Computed values

Q: What does r2SCAN meta-GGA give for a complex of a carbon interstitial and a substitutional phosphorus impurity at the silicon site in 4H-SiC [#186] (4H polytype, charge -1, on the Si site with 4 C at 1.89 to 1.90 Å, atom: Si with 5 C at 1.84 to 2.08 Å, 2.1 Å from the defect)?
A: The net Bader charge on Si in the ground state is 2.78 e and the shift in the QTAIM atomic charge of Si from its value in the defect-free crystal is 0.05 e.

Task: estimate the HSE06 on r²SCAN+rVV10 geometries result for an isolated Al2O3(001) slab of 6 cation layers built from the θ phase (C2/m) (hkl for a 11.8 × 2.9 × 5.6 Å cell, ε_biax = -2%, bare) (remark: not checked against measurements; the k-mesh can miss a band edge).
Answer: ionisation potential averaged over the two faces 7.96 eV, electron affinity χ (two-surface average) 2.59 eV and theoretical VBM–CBM gap (counting any surface states) 5.37 eV

Q: What does r²SCAN+rVV10 give for an isolated Al adatom on clean β-Si3N4(0001) (unreacted adsorbed state) (remark: this method missed its lab check; the program warned about an electronic state; the surface is metastable, as it has a lower form)?
A: The Eb = E_slab + E_atom − E_slab+atom is 5.18 eV.

Task: estimate the ωB97M-V//ωB97X-D3(BJ) result for the fragmentation pathway [BBr2I]⁺ → BBr2 + [I]⁺ (gas phase) (remark: not checked against measurements).
Answer: dissociation energy at 0 K 4.05 eV